DFT results

Task: estimate the r²SCAN result for monoclinic MnFeCoPd₈ [Cm] (remark: doubtful: it includes the strain energy of another functional's geometry).
Answer: Fe₂CoPd₈–Mn₂CoPd₈ mixing energy (C2/m endmembers as reference) 1.419 meV per atom